When a La dopant on a Sc site (LaSc) (site 1 of 2) in Lu3ScO6 (R-3, no. 148) (site fraction 1/4) is calculated with MACE-MPA-0 (machine-learned potential), the ΔE_sub is 2.33 eV.
We ran LDA on the (100) face of BaZnAl3 (I-4m2, no. 119) (13.4-Å-thick slab) (remark: doubtful: it includes the strain energy of another functional's geometry) and found that its surface energy per unit area is 0.98 J/m^2.
We ran MS-PBEl on TaNb2 (I4/mmm, no. 139) (remark: doubtful: it includes the strain energy of another functional's geometry) and found that its enthalpy of formation is 0.00 eV per atom.
We ran r2SCAN+SOC on the (100) face of Sr2Pt2Al3 (C2/m, no. 12) (4.9-Å-thick slab) (remark: doubtful) and found that its work function Φ is 2.30 eV.
When Cs2Rb2AsI (Cm, no. 8) is calculated with GGA-PBEsol, the atomic volume is 53.6 A^3/atom.
When the (100) face of Ta2Nb (I4/mmm, no. 139) (11.5-Å-thick slab) is calculated with r²SCAN, the ⟨dNN⟩ is 2.791 Å, the geometric slab thickness excluding atomic radii is 9.693 Å and the minimum interatomic distance is 2.722 Å.
When the (001) face of Hf3CoGe2 (Pnma, no. 62) (10.3-Å-thick slab) is calculated with HSE, the electronic DOS in a window of about ±0.2 eV centered on the Fermi energy is 0.487 states/eV per atom.
We ran GGA-PBEsol on ZrPS (P4/nmm, no. 129) and found that its atomic volume is 16.4 A^3/atom.
We ran r²SCAN on a neutral Cs vacancy (VCs) in CsMg3CdAs3 (Pmm2, no. 25) (32-atom cell, chemical potentials of the pure elements) and found that its defect formation enthalpy ΔHf is 3.24 eV.
When a neutral N vacancy (VN) in SrCaNI (P-6m2, no. 187) (32 atoms/cell) is calculated with GGA-PBEsol (remark: doubtful), the total magnetic moment per cell is 0.333 μB and the largest atomic spin magnetic moment is 0.017 μB.
When a neutral Zn vacancy (VZn) (site 1 of 2) in Zn3GeSb4 (I-42m, no. 121) (32-atom cell, chemical potentials of the pure elements) is calculated with HSE (remark: doubtful: it includes the strain energy of another functional's geometry), the defect formation enthalpy ΔHf is 1.42 eV.
When a sheet of InGa2Te3 (C2/m) (1 layer) is calculated with rev-vdW-DF2, the enthalpy of formation is -0.23 eV per atom.
When the (001) face of monoclinic lanthanum orthotantalate (7.6-Å-thick slab) is calculated with HSE, the electron affinity χ is 1.13 eV.
We ran HSE on the (11-20) face of InAu2Sb (P-6m2, no. 187) (8.6-Å-thick slab) (remark: doubtful: it includes the strain energy of another functional's geometry) and found that its surface energy per unit area is 0.65 J/m^2.
We ran SevenNet-l3i5 (machine-learned potential) on the (100) surface of Hf4Rh3Zn (I4/mmm) (9.2 Å film) and found that its surface energy per unit area is 1.10 J/m^2.
When an O dopant on a N site (ON) in Ti6N (P-31m, no. 162) (site fraction 1/4) is calculated with LDA, the electronic DOS in a window of about ±0.4 eV centered on the Fermi energy is 0.988 states/eV per atom.
When the (100) face of Ir2Si (Pnma, no. 62) (5.3-Å-thick slab) is calculated with GGA-PBEsol, the surface energy per unit area is 2.60 J/m^2.
When a Ce dopant on a Hf site (CeHf) in hafnium triselenide (P2_1/m, no. 11) (site fraction 1/8) is calculated with TM (remark: doubtful: it includes the strain energy of another functional's geometry), the ΔE_sub is -0.66 eV.
We ran r²SCAN on the (110) face of Cs2HfCl4Br2 (C2/m, no. 12) (12.7-Å-thick slab) and found that its surface energy per unit area is 0.13 J/m^2.
When the (0001) surface of TaNi3 (R-3m) (12.8 Å film) is calculated with HISS (remark: doubtful: it includes the strain energy of another functional's geometry), the surface energy per unit area is 2.50 J/m^2.
We ran r²SCAN on a neutral Nb-on-Al antisite (site 2 of 2) in D022 NbAl3 (I4/mmm) (36-atom cell) and found that its electronic DOS in a window of about ±0.4 eV centered on the Fermi energy is 0.268 states/eV per atom.
When a two-dimensional structure of Pb4O2SBr2 (C2/m, no. 12) (2-layer) is calculated with HSE12+SOC, the calculated bandgap is 2.52 eV.
We ran r2SCAN+SOC on a neutral Sc vacancy (VSc) (site 1 of 5) in MgSc14Hf (P4/mmm, no. 123) (32-atom cell, chemical potentials of the pure elements) (remark: doubtful: it includes the strain energy of another functional's geometry) and found that its defect formation enthalpy ΔHf is 1.86 eV.
When K2ScSbTe4 (P2/m, no. 10) is calculated with rSCAN, the calculated largest energy gap near the Fermi level is 1.388 eV and the calculated highest occupied to lowest unoccupied eigenvalue gap is 1.388 eV.